{"formula": "wurtzite AlN carrying Be on the cation sublattice at 2.08% site occupancy and O on the anion sublattice at 2.08% site occupancy", "case": "0 GPa, Al₄₇BeN₄₇O quasirandom supercell, single configuration, one polar domain", "xc": "HSE06", "remark": "not checked against measurements", "elastic constant C11 [GPa]": 399, "elastic constant C12 [GPa]": 138, "elastic constant C13 [GPa]": 108, "elastic constant C33 [GPa]": 378, "elastic constant C44 [GPa]": 122}
{"formula": "a free-standing (010) film of 6 cation layers cut from antipolar orthorhombic (Pbca) HfO2", "case": "indexed on a 10.0 × 5.2 × 5.0 Å cell, at +3% biaxial strain, bare", "xc": "r²SCAN+rVV10", "remark": "not checked against measurements; the k-mesh can miss a band edge", "ionisation energy I (mean of top and bottom faces) [eV]": 8.32, "χ (mean of both faces) [eV]": 3.79, "computed band gap (counting any surface states) [eV]": 4.5}
{"formula": "reaction Ti(N(CH3)2)2Cl2(g) + 2 SiCl4(g) + 4 H2(g) → TiSi2(s) + 2 CH3NCH2(g) + 10 HCl(g)", "xc": "ωB97M(2) with measured sublimation enthalpies and rev-vdW-DF2's formation energy of the solid", "remark": "the same calculation in ωB97M-V missed its lab check", "reaction enthalpy at 298 K [eV]": 9.69}
{"formula": "added indium atom in borosilicate glass with B:Si = 4:15", "case": "charge state +3, E_F at midgap, averaged over the lowest-energy site of each cell", "xc": "r²SCAN+rVV10 on r²SCAN geometries", "remark": "not checked against measurements; the glass is a bond-switching model", "dissolution energy relative to bulk In [eV]": 7.12, "E_sol vs. isolated In atom [eV]": 4.47}
{"formula": "hydrogenated amorphous carbon (a-C:H) with 36% H (modelled as C96H54)", "case": "one triplet O2 molecule, at one cell's bottleneck, in a ring of 23 C atoms, centred 1.54 Å from the nearest atom of the undisturbed glass, closest contact O to H 2.02 Å", "xc": "r²SCAN+rVV10", "remark": "the glass is a bond-switching model; the search can miss sites where the gas takes an electron or reacts; the top is approximate, as no saddle converged", "diffusion jump length λ [angstrom]": 7.9, "maximum net displacement of a glass atom in the jump over the barrier [angstrom]": 0.2, "ΔE‡ for that one hop from the shallower to the deeper site (coarser settings) [eV]": 1.31, "single-hop migration barrier from the deeper site (coarser settings) [eV]": 1.34}
{"formula": "monoclinic O₂Zr", "case": "interstitial Sn atom (Snᵢ), at the lowest point of the migration energy curve", "xc": "PBEsol", "remark": "not checked against measurements", "minimum principal component of the elastic dipole tensor, charge state +4, Fermi level at the valence band maximum (positive for expansion) [eV]": 3.0, "intermediate principal value of the elastic dipole tensor (positive = expansive) for charge state +4, Fermi level at the VBM [eV]": 18.5, "largest elastic dipole eigenvalue at charge +4, Fermi energy at the valence-band maximum (positive if the lattice expands) [eV]": 32.7}
{"formula": "hydroxylated α-Al₂O₃(0001) surface (15.3 bridging OH nm⁻²)", "case": "reaction O-H* + B2H6 → O-B2H5* + H2 (first ligand exchange), 1.37 nm² simulation cell", "xc": "r²SCAN+rVV10", "remark": "this method missed its lab check on barriers; a lower path may exist; other bonds change too", "transition-state energy relative to an intermediate [eV]": 2.11, "transition state energy with respect to the isolated reactants [eV]": 1.41, "reverse reaction barrier relative to the adsorbed product state [eV]": 0.53, "E_a,overall incl. desorption (largest energy increase from any state to a later one) [eV]": 2.11}
{"formula": "gas-phase reaction SbCl2(NEtMe) → SbCl2 + NEtMe", "xc": "a collision-limit estimate on ωB97M(2)//PBE0-D3(BJ)", "remark": "not checked against measurements", "maximum possible log10 k∞ at 200 °C, k∞ in s⁻¹": -7.3, "maximum possible log10 k∞ at 300 °C, k∞ in s⁻¹": -2.6, "maximum possible log10 k∞ at 400 °C, k∞ in s⁻¹": 0.7}
{"formula": "an intermediate of the gas-phase ligand exchange HfF4 + Al(CH3)3 → Hf(CH3)F3 + Al(CH3)2F", "case": "singlet, with both the old and the new bonds", "xc": "ωB97X-D3(BJ)", "r(Al–F) for the bond made in the reaction [angstrom]": 1.80, "Mayer bond index of the Al-F bond that the reaction creates": 0.59}
{"formula": "2H-MoS₂", "sg": "P6₃/mmc", "case": "Sn incorporated on the Mo sublattice (Sn(Mo))", "xc": "HSE06", "Sn–S nearest-neighbour bond length for charge 0 [angstrom]": 2.51, "Sn dopant offset from the lattice site at q = 0 [angstrom]": 0.04, "Sn–S nearest-neighbour bond length for charge -1 [angstrom]": 2.49, "Sn dopant offset from the lattice site at q = -1 [angstrom]": 0.06, "Sn–S nearest-neighbour bond length for charge -2 [angstrom]": 2.49, "Sn dopant offset from the lattice site at q = -2 [angstrom]": 0.03}
{"formula": "p(2×1)-O/Mo(110) (0.5 ML, threefold hollow)", "case": "Si atom (in SiH3; bonded to 3 H, and to O of the surface) of reacted SiH4 (split into SiH3 (on O) and H (on Mo)), θ = 0.89 nm⁻²", "xc": "RPBE ΔSCF on r²SCAN+rVV10 geometries", "remark": "not checked against measurements; other products may be lower", "Si 2p3/2 CLS relative to Si coordinated to 4 H in an isolated SiH₄ molecule, with the pre-adsorption surface work function added [eV]": -0.85}
{"formula": "extra F atom at the dangling bond of a C atom bound to three Si atoms in the vicinity of the Al₂O₃/4H-SiC(0001) interface", "case": "in the 4H-SiC, 1.0 Å away from interface 2 with Al₂O₃, C face (0001̄)", "xc": "HSE06", "remark": "one site in one model; the passivant doesn't stay bonded at the defect; the defect moves or rebonds away from this site", "net magnetic moment (spin only) in charge state -1 [μ_B]": 1, "nearest-neighbor distance of the F atom, to Al, charge state -1 [angstrom]": 1.872, "q_IAO(F), charge state -1 [e]": -0.50, "Hirshfeld spin population of the most spin-polarized atom, C, charge state -1 [μ_B]": 0.60}
{"formula": "gaseous tris(dimethylamino)arsine (As(NMe2)3)", "case": "N atom (bonded to 2 C and As; one of 3 alike), isolated molecular species", "xc": "r²SCAN ΔSCF on r²SCAN+rVV10 geometries", "remark": "its lab check passed, but lacked some of these elements", "N 1s BE (vs. E_vac, one-point calibration to experiment) [eV]": 403.63, "shift in N 1s core ionisation energy relative to nitrogen attached to 3 H in NH₃ gas [eV]": -1.89, "ΔBE_initial(N 1s) vs. N bonded to 3 H in NH₃(g) [eV]": 0.29, "final-state effect on the N 1s core-electron binding energy shift from N bonded to 3 H in gaseous NH₃ [eV]": -2.18}
{"formula": "amorphous oxide of In and Ga in the atomic ratio 3:1", "case": "Ga atom (bonded to 4 O; 3.42 Å from the defect) at interstitial H (charge -1; as H on metal; nearest metals In at 1.8 Å, In at 1.9 Å, Ga at 3.1 Å, In at 3.2 Å and In at 3.4 Å)", "xc": "HSE06 on r²SCAN geometries", "remark": "such values missed their lab check; a learned potential made the glass; usually not the lowest form at this charge; includes a lasting rearrangement of the glass", "⁷¹Ga quadrupolar coupling constant C_Q [MHz]": 14.9}
{"formula": "A-La₂O₃", "case": "La-vacancy-assisted migration of La-site Zr, path: the lowest for long-range travel within one plane, charge -2", "xc": "r2SCAN", "remark": "a rival form or path lies close; not checked against measurements", "E_m(ΔV/V_0 = -1.5%, hydrostatic strain) [eV]": 1.906, "E_m(ΔV/V_0 = +1.5%, hydrostatic strain) [eV]": 1.719, "migration barrier E_m (ε_biaxial = +2%, (001) plane) [eV]": 1.658, "lowest migration barrier over all orientations with uniaxial stress along [100] giving -1% strain [eV]": 1.808, "lowest migration barrier over all orientations with uniaxial stress along [100] giving +1% strain [eV]": 1.821}
{"formula": "orthorhombic nickel silicide (Ni₂Si)", "sg": "Pnma", "case": "randomly distributed O interstitials, mean over directions with stationary atoms, 3.1 defects for every 100 sites of the host lattice", "xc": "LDA + Kubo-Greenwood on PBEsol geometries", "remark": "not checked against measurements", "electrical resistivity in the T → 0 limit [μΩ cm]": 73.2, "residual resistivity per unit defect concentration [μΩ cm per % of sites]": 23}
{"formula": "bare Si(100), with buckled dimers (p(2×2))", "case": "recoil ejection of Si from the surface, kick 50° from the outward normal at a random open azimuth to the Si atom, which has 3 Si-Si bonds to the surface and is outermost, 1.18 nm² cell at 0 K", "xc": "r2SCAN", "remark": "this method missed its lab check on differences between elements' cohesive energies", "ΔE for removal of neutral Si to infinity (all atoms frozen) [eV]": 6.34}
{"formula": "gaseous MoOF4", "case": "10 Pa in 100 Pa of N2", "xc": "ωB97M(2)//PBE0-D3(BJ)", "remark": "not checked against measurements", "common logarithm of the equilibrium monomer content at 100 °C, as a fraction of formula units": 0.0, "common logarithm of the equilibrium monomer content at 200 °C, as a fraction of formula units": 0.0, "common logarithm of the equilibrium monomer content at 300 °C, as a fraction of formula units": 0.0, "common logarithm of the equilibrium monomer content at 400 °C, as a fraction of formula units": 0.0}
{"formula": "single In impurity in organosilicate low-k glass (SiCOH) with one methyl group for each three Si", "case": "charge state +1, E_F at midgap, averaged over the lowest-energy site of each cell", "xc": "r2SCAN", "remark": "not checked against measurements; the glass is a bond-switching model", "dissolution energy relative to bulk In [eV]": 0.82, "E_sol vs. isolated In atom [eV]": -1.58}
{"formula": "Ni(CO)₃(ads) on (Al,Ni)-terminated NiAl(110) with Al(CH₃)(ads) already present at 5.3 nm⁻²", "case": "periodic surface cell of 0.94 square nanometres", "xc": "rev-vdW-DF2", "Bader net charge Q_ads [e]": -0.96, "Δφ on adsorption [eV]": 0.36, "maximum harmonic vibrational wavenumber of the adsorbate [cm^-1]": 1981}
{"formula": "surface-bound Cu(CH₃N(CH₃)CH₂C(CH₃)O) on copper (111)", "xc": "rev-vdW-DF2", "Bader net charge Q_ads [e]": 0.30, "ΔΦ upon adsorption (1 adsorbate per 0.9 nm²) [eV]": -1.95, "maximum harmonic vibrational wavenumber of the adsorbate [cm^-1]": 3054}
{"formula": "zinc-blende AlAs", "sg": "F-43m", "case": "O on As's site, charge +1, O relaxed off the site", "xc": "r2SCAN", "on-site force constant of O along the softest direction [eV/Å²]": 5.7, "O self-force constant in the principal direction of intermediate stiffness [eV/Å²]": 10.5, "maximum principal value of the onsite force-constant tensor Φ_ii of the oxygen atom [eV/Å²]": 10.5}
{"formula": "reaction Ru(EtCp)(dmpd)* → Ru(cyclo[C(CHCH3)CHCHCHCH])(dmpd)* + H* on Ru(0001)", "case": "dmpd: 2,4-dimethylpentadienyl", "xc": "harmonic transition-state theory on optB88-vdW//rev-vdW-DF2", "remark": "the same calculation in rev-vdW-DF2 missed its lab check on barriers; an adsorbed state has a lower form, perhaps behind a barrier", "log₁₀ of the forward rate constant k_f (s⁻¹) at 200 °C": 8.9, "log₁₀ of the forward rate constant k_f (s⁻¹) at 300 °C": 9.5, "log₁₀ of the forward rate constant k_f (s⁻¹) at 400 °C": 10.0}
{"formula": "gaseous Te(OMe)", "case": "name: methoxotellurium", "xc": "binary-encounter-Bethe (BEB) theory on Hartree-Fock orbitals with an ωB97M-V threshold", "remark": "not checked against measurements", "k_iz (Maxwellian, T_e = 2 eV) [m³/s]": 5.7e-16, "k_iz (Maxwellian, T_e = 3 eV) [m³/s]": 3.4e-15, "k_iz (Maxwellian, T_e = 5 eV) [m³/s]": 1.7e-14, "k_iz (Maxwellian, T_e = 10 eV) [m³/s]": 7.5e-14}
{"formula": "hexagonal intermetallic LaAuIn", "sg": "P6̄2m", "case": "after r2SCAN structural relaxation", "xc": "PBEsol + Boltzmann transport with a constant relaxation time", "remark": "the same calculation in r2SCAN missed its lab check on Hall coefficients for a constant mean free path; so anisotropic that a polycrystal's value can lie far from the mean", "ordinary R_H at 295 K (H ∥ a, low-field limit, negative if electron-like) [×10⁻¹⁰ m³/C]": 4.54, "weak-field ordinary Hall constant at 295 K for a c-axis field (positive if hole-like) [×10⁻¹⁰ m³/C]": 23.5, "ordinary R_H at 295 K (low-field limit, directional average, negative if electron-like) [×10⁻¹⁰ m³/C]": 10.9}
{"formula": "amorphous Al₂SiO₅ network", "case": "one triplet O2 molecule, bottleneck of one simulation box, ring composition Al4Si2O6, nearest atom of the unperturbed glass 1.46 Å from the center, minimum guest–host separation r(O···O) = 2.38 Å", "xc": "rev-vdW-DF2 on r²SCAN+rVV10 geometries", "remark": "not checked against measurements; a learned potential made the glass; the search can miss sites where the gas takes an electron or reacts", "overall permeation barrier along the optimal minimum-energy path (MEP) through the glass, referenced to the isolated gas species [eV]": 2.40, "percolation barrier for diffusion through the glass, measured from the deepest site [eV]": 2.36}
{"formula": "amorphous Si3N4 with 4.3 NH2 and 4.3 NH per nm²", "case": "etch step (*N)2SiF2 + HCl(g) → (*N)SiClF2 + *NH (HCl breaking the Si-N back bond; once the site has reacted with 1 HF), at the Si that starts bonded to F at 1.59, F at 1.61, N at 1.73 and N at 1.75 Å, whose 1.73 Å bond breaks, 1.16 nm² cell", "xc": "r²SCAN+rVV10", "remark": "its edge-sharing tetrahedra may be unusually reactive; one patch of a glass that a learned potential made; one site of one small amorphous model; the surface is metastable, as it has a lower form", "ΔZPE_rxn (separated reactants → product) [eV]": 0.16}
{"formula": "ionizing electron–Mo(CO)₅(N₂) collision in the gas phase that yields the Mo(CO)₅ cation, a neutral N₂ fragment and 2 free electrons", "xc": "r²SCAN-D4//ωB97X-D3(BJ)", "remark": "not checked against measurements", "thermodynamic energy threshold E_thr at 0 K [eV]": 9.41}
{"formula": "orthorhombic intermetallic NbPd₂", "sg": "Immm", "xc": "r2SCAN", "remark": "not checked against measurements", "A_FS (sum of spin-up and spin-down) [Å⁻²]": 36.0, "⟨v_F⟩ [×10⁵ m/s]": 6.22, "N(E_F) [states/(eV atom)]": 0.585}
{"formula": "F occupying the oxygen site in underdense a-InGaZnO₄ (ρ = 5.53 g cm⁻³)", "case": "E_F = E_CBM, chemical potentials from ½F₂ and ½O₂, O site with bonds of 1.82 Å to Zn, 1.90 Å to Ga, and 2.21 and 2.49 Å to In before substitution", "xc": "HISS", "remark": "a learned potential made the glass; not checked against measurements; one site in one model", "defect formation energy E^f[X^q] for q = +1 [eV]": 0.36}
{"formula": "w-GaN:La with La at 16.7% of cation sites", "case": "zero external stress, random alloy modelled by one Ga₄₀La₈N₄₈ SQS", "xc": "HSE06", "remark": "not checked against measurements", "static k value perpendicular to the c-axis at fixed strain": 12.09, "static dielectric constant along c at fixed strain": 13.94}
{"formula": "α-cristobalite SiO2(101) with 4.9 single silanols per nm²", "case": "F atom (in FXe; bonded to Xe) of reacted XeF2 (split into FHOXe (with OH from the slab, with no bond to the surface) and F (on Si)), coverage 0.61 per nm²", "xc": "PBEsol ΔSCF on r²SCAN+rVV10 geometries", "remark": "not checked against measurements; other products may be lower", "ΔBE(F 1s) vs. F bonded to Xe in XeF₂(g) [eV]": -1.71}